Task: estimate the r²SCAN result for Mn2Pd3Au6 (space group C2/m).
Answer: size of the spin moment per manganese atom with spin-orbit interaction included 4.29 μB